Computed values

According to r2SCAN, interstitial B at the (131) twin boundary in C54 TiSi2 (most stable interstitial site, one solute atom per 0.73 nm², with a the shortest axis and c the longest) (remark: not checked against measurements) has a segregation energy relative to an interstitial site in bulk TiSi2 (negative = favourable) of -0.32 eV.